DFT results

crystal & symmetry & case & method & remark & result \\
\hline
interstitial Li in a-C:H (36 at.% H) & - & midgap Fermi level & HSE06 on r²SCAN geometries & not checked against measurements; the glass is a bond-switching model; no lower charge was tried & charge state with the lowest formation energy 1 e \\
Al atom inserted into amorphous TiSi$_2$O$_6$ & - & midgap Fermi level & DD-PBE0 on r²SCAN geometries & not checked against measurements; a learned potential made the glass; the cell was lower at charge +2, which isn't counted & charge state with the lowest formation energy 3 e \\
SiC (silicon carbide) & P6$_3$mc, No. 186 & F on C's site at the Si core of the basal 90° Shockley partial, 4H polytype, Burgers vector 1/3⟨1-100⟩, line along ⟨11-20⟩, glide plane (0001), core structure: glide set, with the double-period reconstruction, one defect per 12.3 Å of line & HSE06 on r²SCAN geometries & not checked against measurements & lowest-formation-energy charge state in the dislocation core, E$_F$ at midgap 1 e; stable q (bulk site, E$_F$ − E$_V$ = E$_g$/2) 1 e; charge transition level ε(+1/0) at the dislocation core, relative to the bulk VBM 2.13 eV; charge transition level ε(0/-1) at the dislocation core, relative to the bulk VBM 2.42 eV; charge transition level ε(+3/+1) in the bulk, relative to the VBM 1.12 eV; charge transition level ε(+1/0) in the bulk, relative to the VBM 2.88 eV \\
Al atom inserted into amorphous Al$_2$O$_3$ & - & midgap Fermi level & PBEsol on r²SCAN geometries & not checked against measurements; a learned potential made the glass; this method may prefer other sites & charge state with the lowest formation energy 3 e \\
an extra Na atom in densified amorphous SiO2 & - & Fermi level at mid-gap & HSE06 on r²SCAN geometries & not checked against measurements; the glass is a bond-switching model & charge state with the lowest formation energy 1 e \\
Mg atom inserted into amorphous Al$_2$O$_3$ & - & midgap Fermi level & r²SCAN+rVV10 on r²SCAN geometries & not checked against measurements; a learned potential made the glass & charge state with the lowest formation energy 2 e \\
one extra Ir atom in 7% F fluorosilicate glass (SiOF) & - & midgap Fermi level & PBEsol on r²SCAN geometries & not checked against measurements; the glass is a bond-switching model & charge state with the lowest formation energy 0.00 e \\
one Zn interstitial in organosilicate glass (SiCOH) with one CH3 per Si & - & midgap Fermi level & r²SCAN & not checked against measurements; the glass is a bond-switching model; no lower charge was tried & charge state with the lowest formation energy 0.00 e \\
InP (indium phosphide) & F-43m, No. 216 & Be on In's site at the In core of the 90° Shockley partial, Burgers vector 1/6⟨112⟩, line along ⟨110⟩, glide plane (111), core structure: glide set, with the double-period reconstruction, one defect per 16.7 Å of line & HSE06 on r²SCAN geometries & not checked against measurements & thermodynamically stable defect charge state at the core, E$_F$ at 64% of the band gap above the VBM 1 e; thermodynamically stable defect charge state in bulk, E$_F$ at 64% of the band gap above the VBM -1 e \\
extra lithium atom in sp² amorphous BN & - & midgap Fermi level & HSE06 on r²SCAN geometries & not checked against measurements; the glass is a bond-switching model & charge state with the lowest formation energy 1 e \\
an extra Mg atom in amorphous SiO2 of low density & - & Fermi level at mid-gap & DD-PBE0 on r²SCAN geometries & not checked against measurements; the glass is a bond-switching model & charge state with the lowest formation energy 2 e \\
Al atom inserted into amorphous Ta$_2$O$_5$ & - & midgap Fermi level & r²SCAN & not checked against measurements; a learned potential made the glass & charge state with the lowest formation energy 3 e \\
an extra La atom in amorphous La2O3 & - & Fermi level at mid-gap & r²SCAN & not checked against measurements; a learned potential made the glass & charge state with the lowest formation energy 3 e \\
Cu atom inserted into amorphous SrTiO$_3$ & - & midgap Fermi level & r²SCAN & not checked against measurements; a learned potential made the glass & charge state with the lowest formation energy 1 e \\
GaAs (gallium arsenide) & F-43m, No. 216 & interstitial Ni at the As core of the 90° Shockley partial, Burgers vector 1/6⟨112⟩, line along ⟨110⟩, glide plane (111), core structure: glide set, with the double-period reconstruction, one defect per 16.0 Å of line & HSE06 on r²SCAN geometries & not checked against measurements & lowest-formation-energy charge state in the dislocation core, E$_F$ at midgap -1 e; stable q (bulk site, E$_F$ − E$_V$ = E$_g$/2) 0.00 e; charge transition level ε(+1/0) in the bulk, relative to the VBM 0.60 eV \\
an extra Na atom in amorphous Al2SiO5 & - & Fermi level at mid-gap & HSE06 on r²SCAN geometries & not checked against measurements; a learned potential made the glass & charge state with the lowest formation energy 1 e \\
K atom inserted into amorphous LaAlO$_3$ & - & midgap Fermi level & DD-PBE0 on r²SCAN geometries & not checked against measurements; a learned potential made the glass & charge state with the lowest formation energy 1 e \\
extra gallium atom in sp² amorphous BN & - & midgap Fermi level & r²SCAN & not checked against measurements; the glass is a bond-switching model & charge state with the lowest formation energy 1 e \\
Zn atom inserted into amorphous ZrO$_2$ & - & midgap Fermi level & HSE06 on r²SCAN geometries & not checked against measurements; a learned potential made the glass & charge state with the lowest formation energy 2 e \\
Mo atom inserted into amorphous Zr$_2$Al$_2$O$_7$ & - & midgap Fermi level & HSE06 on r²SCAN geometries & not checked against measurements; a learned potential made the glass & charge state with the lowest formation energy 3 e \\
Li atom inserted into amorphous GeO$_2$ & - & midgap Fermi level & PBEsol on r²SCAN geometries & not checked against measurements; a learned potential made the glass & charge state with the lowest formation energy 1 e \\
Si & Fd-3m & B on Si's site at the 30° Shockley partial, Burgers vector 1/6⟨112⟩, line along ⟨110⟩, glide plane (111), core structure: glide set, with its core atoms paired along the line, one defect per 15.4 Å of line & HSE06 on r²SCAN geometries & not checked against measurements & lowest-formation-energy charge state in the dislocation core, E$_F$ at midgap -1 e; stable q (bulk site, E$_F$ − E$_V$ = E$_g$/2) -1 e \\
a-SiO$_2$ (1 OH : 6 Si) with a single Al interstitial & - & midgap Fermi level & PBEsol on r²SCAN geometries & not checked against measurements; the glass is a bond-switching model & charge state with the lowest formation energy 1 e \\
GaN (gallium nitride) & P6$_3$mc, No. 186 & Ni on Ga's site at the threading screw (c-type) dislocation, Burgers vector b = [0001], ξ ∥ [0001], most stable core structure found, defect spacing of 10.4 Å along the dislocation line & HSE06 on r²SCAN geometries & not checked against measurements & lowest-formation-energy charge state in the dislocation core, E$_F$ at midgap 0.00 e; stable q (bulk site, E$_F$ − E$_V$ = E$_g$/2) 0.00 e; charge transition level ε(+1/0) at the dislocation core, relative to the bulk VBM 1.58 eV; charge transition level ε(0/-1) at the dislocation core, relative to the bulk VBM 2.63 eV; charge transition level ε(0/-1) in the bulk, relative to the VBM 1.67 eV \\